First-principles data

MgCd$_2$Hg$_2$Te$_5$ (Imm2), +1.5% biaxial strain in the (001) plane
functional: PET-OMat-S (machine-learned potential)
energy relative to the unstrained cell: 1.811 meV/atom
mean in-plane stress, positive in tension: 0.541 GPa